HSE06 hybrid DFT gives Ti on Hf's site next to interstitial N in monoclinic HfO2 [P21/c] (net spin 0 μB at charge -1 and 1 μB at charge -2, in a metastable form at charge -2) (remark: one charge is never the lowest (negative U); one vibration describes it poorly; the host also self-traps holes; such values missed their lab check) a luminescence band width at 0 K for capture of a hole by the defect with charge -2 of 0.43 eV.
HISS predicts that the vacancy–gallium complex (V_N–Ga_Al) in AlN (net spin 0 μB at charge +1 and 1 μB at charge 0) (remark: such values missed their lab check) has an emission linewidth at 0 K for electron capture by the +1 charge state of 0.51 eV and a luminescence band width at 0 K for capture of a hole by the defect with charge 0 of 0.53 eV.
HSE06 hybrid DFT gives the sulfur–gold complex (S_Si–Au_Si) in Si (net spin 1 μB at charge 0 and 0 μB at charge -1) (remark: such values missed their lab check) a luminescence band width at 0 K for capture of a hole by the defect with charge -1 of 0.11 eV.
HISS predicts that a substitutional chlorine dopant in cubic diamond (C) (net spin 3 μB at charge 0 and 2 μB at charge -1) (remark: the spin is unsure; such values missed their lab check) has an emission linewidth at 0 K for electron capture by the 0 charge state of 0.40 eV and a luminescence band width at 0 K for capture of a hole by the defect with charge -1 of 0.38 eV.
DD-r2SCAN predicts that substitutional palladium on the zirconium site in monoclinic ZrO2 [P2_1/c] (net spin 0 μB at charge 0 and 1 μB at charge -1) (remark: the host also self-traps holes; such values missed their lab check) has a luminescence band width at 0 K for capture of a hole by the defect with charge -1 of 0.58 eV.
DD-r2SCAN predicts that the vacancy–boron complex (V_N–B_Si) in β-Si3N4 (on the N site with 3 Si neighbours at a mean 1.73 Å, net spin 0 μB at charge +2 and 1 μB at charge +1) (remark: one charge is never the lowest (negative U); such values missed their lab check) has an emission linewidth at 0 K for electron capture by the +2 charge state of 0.65 eV.
r2SCAN meta-GGA predicts that Sc on Si's site next to interstitial C in 4H-SiC [P63mc] (on the quasi-cubic site of Si, net spin 0 μB at charge +3 and 1 μB at charge +2) (remark: the same atoms are lower as another defect; one charge is never the lowest (negative U); an unsure charge correction; one charge would lose its carrier to a band; such values missed their lab check) has an emission linewidth at 0 K for electron capture by the +3 charge state of 0.44 eV.
DD-r2SCAN predicts that a boron-site vacancy in zinc-blende BN (net spin 2 μB at charge +1 and 3 μB at charge 0, in a metastable form at charge +1) (remark: may be a broken-symmetry spin state; such values missed their lab check) has an emission linewidth at 0 K for electron capture by the +1 charge state of 0.49 eV.
HSE06 hybrid DFT predicts that Cd on Ga's site next to Zn on Ga's site in wurtzite GaN [P63mc] (net spin 1 μB at charge -1 and 0 μB at charge -2, in a metastable form at charge -2) (remark: the pair isn't bound at some charges; such values missed their lab check) has an emission linewidth at 0 K for electron capture by the -1 charge state of 0.38 eV and a luminescence band width at 0 K for capture of a hole by the defect with charge -2 of 0.33 eV.
DD-r2SCAN gives an oxygen divacancy (V_O–V_O) in HfZrO4 [Pc] (on the O site with 2 Hf + 2 Zr neighbours at a mean 2.19 Å and the O site with 2 Hf + 2 Zr neighbours at a mean 2.19 Å, net spin 0 μB at charge 0 and 1 μB at charge -1, in a metastable form at charge 0) (remark: one charge is never the lowest (negative U); the host also self-traps holes; such values missed their lab check) a luminescence band width at 0 K for capture of a hole by the defect with charge -1 of 0.46 eV.
HSE06 hybrid DFT predicts that the phosphorus–carbon complex (P_Si–C_O) in alpha-quartz SiO2 (net spin 1 μB at charge 0 and 0 μB at charge -1) (remark: such values missed their lab check) has an emission linewidth at 0 K for electron capture by the 0 charge state of 0.67 eV and a luminescence band width at 0 K for capture of a hole by the defect with charge -1 of 0.68 eV.
HSE06 hybrid DFT predicts that substitutional sulfur on the oxygen site in monoclinic Ga2O3 (on the O site with 3 Ga neighbours at a mean 1.91 Å, net spin 1 μB at charge +3 and 0 μB at charge +2) (remark: one charge is never the lowest (negative U); such values missed their lab check) has an emission linewidth at 0 K for electron capture by the +3 charge state of 0.53 eV.
HSE06 hybrid DFT predicts that As on Al's site in alpha-Al2O3 [R-3c] (net spin 1 μB at charge -1 and 0 μB at charge -2) (remark: such values missed their lab check) has a luminescence band width at 0 K for capture of a hole by the defect with charge -2 of 0.68 eV.
HSE06 hybrid DFT gives Ta on In's site in zinc-blende InP [F-43m] (net spin 1 μB at charge +1 and 2 μB at charge 0) (remark: such values missed their lab check) an emission linewidth at 0 K for electron capture by the +1 charge state of 0.13 eV and a luminescence band width at 0 K for capture of a hole by the defect with charge 0 of 0.13 eV.
DD-r2SCAN gives substitutional arsenic on the selenium site in ZnSe (net spin 1 μB at charge 0 and 0 μB at charge -1) (remark: such values missed their lab check) an emission linewidth at 0 K for electron capture by the 0 charge state of 0.25 eV.
DD-r2SCAN predicts that substitutional nitrogen on the oxygen site in hexagonal La2O3 (net spin 0 μB at charge +1 and 1 μB at charge 0, in a metastable form at charge 0) (remark: one charge is never the lowest (negative U); the host also self-traps holes; such values missed their lab check) has a luminescence band width at 0 K for capture of a hole by the defect with charge 0 of 0.44 eV.
HISS predicts that substitutional rhenium on the indium site in bixbyite In2O3 [Ia-3] (on the In site with 6 O neighbours at a mean 2.19 Å, net spin 1 μB at charge +3 and 2 μB at charge +2) (remark: the host also self-traps holes; such values missed their lab check) has a luminescence band width at 0 K for capture of a hole by the defect with charge +2 of 0.50 eV.
DD-r2SCAN predicts that substitutional zinc on the yttrium site in cubic Y2O3 (on the Y site with 6 O neighbours at a mean 2.28 Å, net spin 3 μB at charge +2 and 2 μB at charge +1, in a metastable form at charge +1) (remark: the same atoms are lower as another defect; the spin is unsure; such values missed their lab check) has an emission linewidth at 0 K for electron capture by the +2 charge state of 0.48 eV.